compound	case	theory	remark	Cu 4s character of the excess-electron orbital in the fragmented anion [%]	N 2p character of the excess-electron orbital in the fragmented anion [%]	portion of the attached electron's MO in the fragmented anion not spanned by the occupied free-atom shells [%]	rms radius of the added electron's orbital after fragmentation of the anion [Å]
gaseous Cu(nacnac)(NH3)	name: ammine(N,N'-dimethyl-2,4-pentanediiminato)copper	ωB97M-V//ωB97X-D3(BJ)	the ion is at best metastable	63	4	24	3.0